PBE0-D3(BJ)//ωB97X-D3(BJ) run on the gas-phase protolysis WCl3F2 + HF → WCl2F3 + HCl (remark: the same calculation in ωB97M-V missed its lab check on transition metals' reaction enthalpies; strong spin-orbit coupling is left out) finished: enthalpy change of the reaction at 298 K = -0.3 kJ/mol
r²SCAN-D4//ωB97X-D3(BJ) run on gas-phase insertion SiH(N(CH3)2)3 + GeH2 → CH3N(CH3)Si(GeH3)(N(CH3)2)N(CH3)CH3 finished: enthalpy change of the reaction at 298 K = -188.7 kJ/mol
r²SCAN-D4//ωB97X-D3(BJ) run on vapor-phase ligand metathesis of In(C2H5)2F with Zn(C2H5)2 giving In(C2H5)3 and Zn(C2H5)F (remark: not checked against measurements) finished: enthalpy change of the reaction at 298 K = 13.4 kJ/mol
PBE0-D3(BJ)//ωB97X-D3(BJ) run on vapor-phase ligand metathesis of PtF6 with TiCl4 giving PtClF5 and TiCl3F (remark: not checked against measurements; strong spin-orbit coupling is left out) finished: enthalpy change of the reaction at 298 K = -102.0 kJ/mol
PBE0-D3(BJ)//ωB97X-D3(BJ) run on gas-phase abstraction SiH(N(CH3)2)3 + CH3 → SiH(N(CH2)(CH3))(N(CH3)2)2 + CH4 finished: enthalpy change of the reaction at 298 K = -60.2 kJ/mol
PBE0-D3(BJ)//ωB97X-D3(BJ) run on reaction of Mo(NH2)2Cl3 with NH3 to form Mo(NH2)3Cl2 and HCl in the gas phase (remark: the same calculation in ωB97M-V missed its lab check on transition metals' reaction enthalpies) finished: enthalpy change of the reaction at 298 K = 30.6 kJ/mol
CCSD(T)//ωB97X-D3(BJ) run on vapor-phase ligand metathesis of TaH2Br3 with BH3 giving TaH3Br2 and BH2Br (remark: not checked against measurements) finished: enthalpy change of the reaction at 298 K = 63.5 kJ/mol
r²SCAN-D4//ωB97X-D3(BJ) run on gas-phase oxidative addition NbHCp2 + NH3 → NbH2(NH2)Cp2 (remark: the same calculation in ωB97M-V missed its lab check on transition metals' reaction enthalpies) finished: enthalpy change of the reaction at 298 K = -46.4 kJ/mol